Formula, Space group, Functional, Phonon thermal conductivity at room temperature (Slack model) [W/m-K]
lutetium oxide fluoride, "F-43m, No. 216", Slack's formula on r²SCAN's elastic constants, 17.6
Ce2H3N3, "Pm, No. 6", Slack's formula on r²SCAN+rVV10's elastic constants, 5.4